Simulation summary

Compound	Symmetry	System	Functional	Remark	Initial-state B 1s core-level binding-energy shift relative to the perfect crystal, averaged over 12 atoms 2.6 Å from the defect center [eV]
BN	F-43m	Zn on B's site, charge -1	DFT (r2SCAN)	such values missed their lab check, which had only other elements	-0.76